| Compound | Symmetry | Theory | Remark | E_f [eV atom⁻¹] |
|---|---|---|---|---|
| ZrFeIn5 | P4/mmm | DFT (r2SCAN) | - | -0.12 |
| CuInGa | P4_2/mmc, No. 131 | DFT (r2SCAN) | - | -0.04 |
| EuPaAs2 | R-3m, No. 166 | r²SCAN+rVV10 | - | -1.41 |
| Y4SnSbSe2 | P2/m | r²SCAN+rVV10 | - | -1.61 |
| CaMg14FeO16 | Pmmm, No. 47 | r²SCAN+U | - | -2.92 |
| CuSc2NpO8 | C2/m, No. 12 | r²SCAN+U | Its Cu is formally divalent, but has no moment here. Opposed spins weren't tried, and may lie lower and have a far wider gap, so this state and its values may be false | -2.72 |
| K2AgAuS2 | C2/m, No. 12 | r²SCAN+rVV10 | - | -0.82 |
| Ca3Ga2Si3O12 garnet | - | DFT (r2SCAN) | - | -3.00 |
| Ba2Ir2In | C2/c, No. 15 | DFT (r2SCAN) | - | -0.37 |
| Ta2Cr4Al3C3 | C2/c, No. 15 | DFT (r2SCAN) | - | -0.31 |
| NaGe3As3 | Pmc2_1, No. 26 | r²SCAN+rVV10 | - | -0.20 |
| Rh3InAl2 | P4/mmm, No. 123 | DFT (r2SCAN) | - | -0.94 |
| Na3Pu4O12 | P-1 | DFT (r2SCAN) | - | -2.71 |
| GdCoIn5 | P4/mmm, No. 123 | DFT (r2SCAN) | - | -0.30 |
| C10H16ClNO4 | P2_1/m, No. 11 | r²SCAN+rVV10 | - | -0.17 |
| Sn3S2Br2 | C2/m, No. 12 | r²SCAN+rVV10 | - | -0.61 |